With r2SCAN, we obtain for N_Ge in Ge (germanium) (charge state -1) (remark: sensitive to a small gap between the defect's levels) an on-site force constant of N (in any direction) of 6.1 eV/Å².
Calculations on N_P in GaP (gallium(III) phosphide) (charge state q = 0) with HSE06 yield an on-site force constant of N (in any direction) of 12.9 eV/Å².
With HSE06, we obtain for Nᵢ in zincblende boron monophosphide (space group F-43m) (charge state +1) (remark: from a small supercell, whose images affect the defect strongly) an on-site force constant of N (softest direction) of 5.2 eV/Å², an on-site force constant of N (intermediate direction) of 36.4 eV/Å² and an on-site force constant of N (stiffest direction) of 49.3 eV/Å².
Calculations on N_O in bromellite (beryllia) (uncharged, spin magnetic moment 1 μ_B) with HSE06 yield an on-site force constant of N (softest direction) of 15.6 eV/Å², an on-site force constant of N (intermediate direction) of 22.4 eV/Å² and an on-site force constant of N (stiffest direction) of 22.4 eV/Å².
With HSE06, we obtain for N_O in bixbyite indium sesquioxide (space group Ia-3) (uncharged, spin magnetic moment 1 μ_B) an on-site force constant of N (softest direction) of 6.4 eV/Å², an on-site force constant of N (intermediate direction) of 10.4 eV/Å² and an on-site force constant of N (stiffest direction) of 18.8 eV/Å².